Calculations on InGaZnO4 (R3m) with Ta on 4% of the In sites (4.9×10²⁰ cm⁻³) (crystal with Ga and Zn in separate layers, periodic array of neutral dopants, at the undoped r2SCAN lattice, no spin-orbit coupling) with LAK on r²SCAN geometries (remark: the same calculation in HSE06 missed its lab check) yield an optical effective mass of the electrons of 0.523 m_e and a unscreened plasma energy of 1.61 eV.

Calculations on hydrogen-doped Zn$_{2}$SnO$_{4}$ (P$_{4122}$) (H on 1.56% of O sites, 7.7 × 10²⁰ H atoms per cm³) (ordered neutral dopants, site coordinated by 3 Zn + 1 Sn, undoped-host r2SCAN lattice, point symmetry 1, no SOC) with r2SCAN (remark: the same calculation in HSE06 missed its lab check) yield an optical effective mass of the electrons of 0.473 m_e and a unscreened plasma energy of 1.50 eV.

With HSE06 on r²SCAN geometries, we obtain for AlP (F-43m) at 6.25% Sn occupancy of the Al site (1.5×10²¹ Sn atoms per cm³) (periodically doped with neutral impurities, r2SCAN cell parameters from before doping, excluding SOC) (remark: this method missed its lab check) an optical effective mass of the electrons of 0.461 m_e and a unscreened plasma energy of 2.13 eV.

Calculations on InGaZnO4 (R3m) with Br on 6.25% of the O sites (3.1×10²¹ cm⁻³) (crystal with Ga and Zn in separate layers, periodic array of neutral dopants, site beside 1 Ga and 3 Zn, at the undoped r2SCAN lattice, site symmetry 3m, no spin-orbit coupling) with r2SCAN (remark: the same calculation in HSE06 missed its lab check; the structure may be peculiar to so small a cell; the mass is rough, as the band is strongly mixed) yield an optical effective mass of the electrons of 0.698 m_e and a unscreened plasma energy of 2.46 eV.

Calculations on zirconium-doped α-Ga$_{2}$O$_{3}$ (R-3c), 6.25% Ga-site substitution, 2.6×10²¹ cm⁻³ (periodically doped with neutral impurities, r2SCAN cell parameters from before doping, excluding SOC) with HSE06 on r²SCAN geometries (remark: this method missed its lab check) yield an optical effective mass of the electrons of 0.621 m_e and a unscreened plasma energy of 2.40 eV.

With TASK on r²SCAN geometries, we obtain for I-substituted β-Ga$_{2}$O$_{3}$ (C2/m, I on O sites, I/(I+O) = 5.56 at.%, 3.2×10²¹ cm⁻³) (neutral dopants in periodic images, 3 Ga neighbours, 1 tetrahedral, cell of undoped host at r2SCAN, no SOC) (remark: the same calculation in HSE06 missed its lab check; the mass is rough, as the band is strongly mixed) an optical effective mass of the electrons of 0.684 m_e and a unscreened plasma energy of 2.53 eV.